Simulation summary

DFT-LDA gives Mg₂Hg₂Te₃Se (Pm) (remark: doubtful: it includes the strain energy of another functional's geometry) an enthalpy of mixing ΔH_mix from the Pmn21 end members MgHgTe₂ and MgHgSe₂ of -13.23 meV/atom.
DFT-LDA gives MgHgTeSe (Pm) (remark: doubtful: it includes the strain energy of another functional's geometry) an enthalpy of mixing ΔH_mix from the Pmn21 end members MgHgTe₂ and MgHgSe₂ of 13.12 meV/atom.